First-principles data

Within DFT-r2SCAN, Ba4CaCu2O6(CO3) (No. 38) (remark: Its Cu is formally divalent, but has no moment here. Opposed spins weren't tried, and may lie lower and have a far wider gap, so this state and its values may be false) is found to have a bulk modulus of 82 GPa.

Within DFT-r2SCAN, Ti2Pd3Cu (No. 99) is found to have a bulk modulus of 174 GPa.

Within DFT-r2SCAN, VCo4Ga5 (No. 123) is found to have a bulk modulus of 157 GPa.

Within DFT-r2SCAN, HfZrNiSi2 (No. 12) is found to have a bulk modulus of 169 GPa.

Within DFT-r2SCAN, SnSiP3 (No. 62) is found to have a bulk modulus of 63 GPa.

Mg3Zr4 (No. 139) was studied in DFT-r2SCAN, where its bulk modulus equals 60 GPa.

CaCu3Cr4O12 (Im-3) was studied in r2SCAN+U, where its bulk modulus equals 224 GPa.

LaAu8Al2 (No. 2) was studied in DFT-r2SCAN, where its bulk modulus equals 115 GPa.

Within DFT-r2SCAN, La4PtGa3 (No. 25) is found to have a bulk modulus of 57 GPa.

Y3InO (No. 1) was studied in r2SCAN+rVV10, where its bulk modulus equals 58 GPa.

Mg2Ti4O9 (No. 165) was studied in r2SCAN+U, where its bulk modulus equals 192 GPa.

Within r2SCAN+rVV10, C9H8ClCoN3O3 (No. 9) is found to have a bulk modulus of 26 GPa.

Within DFT-r2SCAN, Y5Cr2C7 (No. 65) is found to have a bulk modulus of 122 GPa.

Pd2Cu3Au (No. 65) was studied in DFT-r2SCAN, where its bulk modulus equals 168 GPa.

Within DFT-r2SCAN, Tb3Ag3Ga8 (No. 71) is found to have a bulk modulus of 90 GPa.

C6H4Cu2N4S2 (No. 14) was studied in r2SCAN+rVV10, where its bulk modulus equals 20 GPa.